Calculated properties

[a mean-field microkinetic model on rev-vdW-DF2 (worse than guessing on published processes)] thermal-mode ALD Mo on Mo(111) (precursor: MoO2Cl2, co-reactant: HCOOH), doses: 10 Pa for 2 s then 100 Pa for 10 s, with 5 s purges (remark: this model missed its lab check; a real surface may go on oxidising; no growth of Mo, with solid MoO2 favoured; that may be false, as this functional puts deposition too far uphill): net number of Mo atoms deposited per unit area per cycle at 100 °C = 0.00 atoms/nm², net number of Mo atoms deposited per unit area per cycle at 200 °C = 0.087 atoms/nm², net number of Mo atoms deposited per unit area per cycle at 300 °C = 0.00 atoms/nm², net number of Mo atoms deposited per unit area per cycle at 400 °C = 0.00 atoms/nm²
[a mean-field microkinetic model on rev-vdW-DF2 (worse than guessing on published processes)] thermal atomic layer deposition of Mo5Si3 from MoCl5 followed by SiH3N(CH3)2 on the Si-terminated Mo5Si3(110) surface, doses: 10 Pa for 2 s then 100 Pa for 10 s, with 5 s purges (remark: this model missed its lab check; some by-products' volatility is assumed; saturation is unsure, as dense layers rebuild the surface; no growth of Mo5Si3, with solid C favoured; that may be false, as this functional puts deposition too far uphill): net number of Mo atoms deposited per unit area per cycle at 200 °C = 0.00 atoms/nm², net number of Si atoms deposited per unit area per cycle at 200 °C = 0.00 atoms/nm²
[a mean-field microkinetic model on optB88-vdW//rev-vdW-DF2 (worse than guessing on published processes)] thermal ALD of MoSi2 on Si-terminated tetragonal MoSi2(112) from Mo(N(CH3)2)4, then SiH4, then H2, doses: 10 Pa for 2 s then 100 Pa for 10 s then 100 Pa for 10 s, with 5 s purges (remark: this model missed its lab check; growth from the precursor alone may be false; the model has no sink for the precursor's carbon, so any that stays limits growth; unlimited, CVD-like growth from an endless supply of gas, off the film's composition, with solid Si3N4 favoured): net number of Mo atoms deposited per unit area per cycle at 200 °C = 1.9 atoms/nm², net number of Si atoms deposited per unit area per cycle at 200 °C = 1.2 atoms/nm², net number of Mo atoms deposited per unit area per cycle at 300 °C = 100 atoms/nm²